| Formula | Symmetry | System | Theory | Remark | Result |
|---|---|---|---|---|---|
| AlMn | P4/mmm, #123 | Zr_Mn defect, 1/16 substitution | HSE06 | doubtful | energy of substitution -0.7 eV |
| ClIO₄Pb₂Sb₂ | Amm2, #38 | - | MS0 | - | formation enthalpy -1.2 eV/atom |